First-principles data

molybdenum (Im-3m, cubic), interstitial nitrogen at a coherent (112) twin boundary by r²SCAN => net atomic charge of N from Bader analysis, lowest-energy site in the fault -1.55 e, nearest-neighbour distance of N at the lowest-energy site in the fault 2.017 Å, Bader charge of N far from the fault -1.55 e, N nearest-neighbour distance far from the fault plane 1.946 Å, relaxation volume at a bulk-like site far from the fault plane 7.6 Å³
H-covered Si(001)-(2×1) whose reaction site has one P atom directly underneath, reaction BH3(g) + H* → BH2* + H2(g) (exchange with a surface group; the two bonds swap partners) at a surface Si atom, 2.36 nm² cell by r2SCAN+rVV10 (remark: not checked against measurements) => E_ads before reaction (negative = bound) -0.88 eV, energy of the separated products relative to the separated reactants -0.27 eV
amorphous In-Zn-O with In:Zn = 1:1, O atom (bonded to 1 In and 3 Zn at 1.90 to 2.27 Å), defect-free, quenched sample 1 by r²SCAN (remark: such values missed their lab check; a learned potential made the glass) => oxygen-17 quadrupolar coupling C_Q 3.61 MHz, EFG asymmetry parameter η 0.27
α-cristobalite SiO2(101) with 4.9 Si-H per nm², etch step (*O)3SiH + HF(g) + HF(g) → (*O)3SiF + HF(g) + H2(g) (HF replacing H, with a second HF as the proton's relay), 1.63 nm² cell by r2SCAN+rVV10 => calculated pre-reaction bandgap of the thin slab with surface states 7.39 eV, calculated thin-slab bandgap (transition state, surface states included) 6.84 eV, calculated gap between the highest occupied and lowest unoccupied levels of the thin slab, surface states included, after the step and loss of any gaseous product 7.35 eV